r2SCAN+rVV10 run on Ba2P2Se6 in P21/c finished: elastic stiffness C46 = -5.4 GPa
r2SCAN+U+rVV10 run on rhombohedral manganese chromium oxide Mn₃CrO₈ in R-3m, #166 finished: Cr quadrupolar coupling magnitude = 41.5 MHz, highest pure quadrupole resonance frequency of chromium = 20.7 MHz